Computed values

C10H22Cl4Se2Sn (C2/c) was studied in TM, where its electron effective mass m* equals 7.21 mₑ.
HfVS2Se2 (P-3m1) was studied in rVV10+SOC, where its electronic DOS in a window of about ±0.2 eV centered on the Fermi energy equals 0.328 states/eV per atom, its largest local magnetic moment (spin contribution) equals 1.189 μ_B and its highest atom-resolved orbital moment mL in absolute value equals 0.015 μ_B.
Within r²SCAN, K2ScRuO6 (Fm-3m) is found to have an electronic DOS in a window of about ±0.2 eV centered on the Fermi energy of 0.380 states/eV per atom, a shear modulus (VRH average) of 88.23 GPa, a polycrystalline Young's modulus (Hill) of 220.0 GPa, a second-order elastic constant C11 of 298.8 GPa, a second-order elastic constant C12 of 67.77 GPa and a second-order elastic constant C44 of 73.61 GPa.
Within GGA-PBEsol, Ni6SiSb (P4/mmm) is found to have an electronic DOS in a window of about ±0.2 eV centered on the Fermi energy of 0.522 states/eV per atom.
Within PET-MAD-S 1.6 (machine-learned potential), Ag3CuS2 (I4_1/a) is found to have an E_form of -0.16 eV atom⁻¹.
Within r²SCAN+SOC, FeIr2Zn (P4/mmm) (+2% biaxial strain in the (001) plane) is found to have an electronic DOS in a window of about ±0.4 eV centered on the Fermi energy of 0.690 states/eV per atom, a largest local magnetic moment (spin contribution) of 3.024 μ_B and a highest atom-resolved orbital moment mL in absolute value of 0.090 μ_B.
Mg3La2O6 (R3m) was studied in GGA-PBEsol (remark: doubtful), where its total (electronic + ionic) dielectric constant equals 18.9.
C18H14N2O2Se2 (P21/c) was studied in rVV10, where its average volume per atom equals 10.0 Å³/atom.
ZnMn2TiO6 (R3) (+1.5% biaxial strain in the (0001) plane, other dimensions held) was studied in HSE, where its hole eff. mass (directional harmonic avg.) equals 2.786 mₑ, its largest local magnetic moment (spin contribution) equals 4.357 μ_B, its strain energy per atom equals 6.680 meV atom⁻¹ and its average in-plane stress (tensile positive) equals 6.780 GPa.
Within HSE, Mg4In3Sn (P4/mmm) (on the lattice of Mg4In3Ga) (remark: doubtful) is found to have an electronic DOS in a window of about ±0.2 eV centered on the Fermi energy of 0.313 states/eV per atom.
LaInAl2O6 (R32) was studied in r²SCAN, where its calculated minimum direct band gap equals 2.556 eV.
Within r²SCAN-L, SrMgSn2Se4 (Cmmm) (+3% biaxial strain in the (100) plane) (remark: doubtful) is found to have a refractive index at a wavelength of 589 nm of 4.009 and a k (589 nm) of 2.528.
Within r²SCAN, V2WFe2 (R-3m) (remark: doubtful) is found to have an average volume per atom of 13.1 Å³/atom.
Within r²SCAN, NaIn3As2Se2 (P-4m2) is found to have an electron effective mass m* of 0.09 mₑ.
Within HSE, V4C2InSn (P-6m2) is found to have an average volume per atom of 13.0 Å³/atom.
BaY2O2 (I4/mmm) was studied in GGA-PBEsol, where its E_form equals -2.37 eV atom⁻¹.